Calculated properties

formula	space group	case	theory	result
monoclinic CuYSe₂	P2/m	(001) facet	r²SCAN+rVV10	surface energy σ 0.40 J/m^2
H3C–Si(O)–Si–Br dimers at +1.5% strain	-	-	Quantum ESPRESSO (PBE, equivalent core)	ΔBE(Si 2p, left atom) 0.58 eV; Si 2p core-level shift of the right atom 0.46 eV
monoclinic AlInMgO₄	C2/m	-	r²SCAN+rVV10	E_form -2.74 eV per atom
BaSnAs2O6	R-3m	-	PBEsol	magnetic moment 0.00 μB per atom